Compound; Symmetry; Theory; Field gradient Vzz (Ge) [×10²¹ V/m²]; Field gradient's asymmetry (Ge); Quadrupole coupling size (Ge) [MHz]; Highest NQR line (Ge) [MHz]; Field gradient Vzz (Sb) [×10²¹ V/m²]; Field gradient's asymmetry (Sb)
Rh2GeSb; P21/m; r2SCAN meta-GGA; 6.64; 0.90; 31.5; 4.88; -12.7; 0.98